When YRhGa (Pnma, No. 62) is calculated with DFT (r2SCAN), the superconducting temperature at other mu star (0.10) is 2.4 K and the superconducting temperature at other mu star (0.16) is 0.96 K.
We ran DFT (r2SCAN) on LaRh2P2 (P4/nmm) and found that its superconducting temperature at other mu star (0.10) is 2.2 K and its superconducting temperature at other mu star (0.16) is 0.59 K.
We ran DFT (r2SCAN) on LaRuSi2 (P21/m, No. 11) and found that its superconducting temperature at other mu star (0.10) is 3.1 K and its superconducting temperature at other mu star (0.16) is 1.1 K.
When YIrAl5 (P4/mmm, No. 123) is calculated with DFT (r2SCAN), the superconducting temperature at other mu star (0.10) is 0.00 K and the superconducting temperature at other mu star (0.16) is 0.00 K.
We ran DFT (r2SCAN) on Ca5Pd2 (C2/c) and found that its superconducting temperature at other mu star (0.10) is 0.00 K and its superconducting temperature at other mu star (0.16) is 0.00 K.
When TiTe4 (P4/mcc, No. 124) is calculated with PBEsol + spin-orbit coupling, the superconducting temperature at other mu star (0.10) is 0.00 K and the superconducting temperature at other mu star (0.16) is 0.00 K.
We ran DFT (r2SCAN) on LaPtSi2 (Cmcm, No. 63) and found that its superconducting temperature at other mu star (0.10) is 0.43 K and its superconducting temperature at other mu star (0.16) is 0.00 K.
When CeCo4B4-type YRh4B4 is calculated with DFT (r2SCAN), the superconducting temperature at other mu star (0.10) is 16 K and the superconducting temperature at other mu star (0.16) is 11 K.
We ran DFT (r2SCAN) on Y3Cu4Si4 (Immm, No. 71) and found that its superconducting temperature at other mu star (0.10) is 0.00 K and its superconducting temperature at other mu star (0.16) is 0.00 K.
When LaPt4In (F-43m, No. 216) is calculated with PBEsol + spin-orbit coupling, the superconducting temperature at other mu star (0.10) is 2.5 K and the superconducting temperature at other mu star (0.16) is 1.3 K.
When Zr6CuTe2 (P-62m, No. 189) is calculated with DFT (r2SCAN), the superconducting temperature at other mu star (0.10) is 0.00 K and the superconducting temperature at other mu star (0.16) is 0.00 K.
We ran PBEsol + spin-orbit coupling on zirconium tin carbide MAX phase and found that its superconducting temperature at other mu star (0.10) is 1.7 K and its superconducting temperature at other mu star (0.16) is 0.39 K.